Computed values

According to hybrid DFT (HSE06), CaAl2Te4 [#97] has a calculated minimum direct energy gap of 2.18 eV.

According to r2SCAN+rVV10, PmCd2F7 [#194] (remark: 4f moments left out) has a total magnetic moment per atom of 0.00 μB per atom.

According to DFT (r2SCAN), Ni3Ga3Ge2 [#160] has a shear modulus G of 63 GPa and a Young's modulus of 162 GPa.

According to r2SCAN+rVV10, KGa3Cl8 [#13] has a formation enthalpy of -1.51 eV/atom.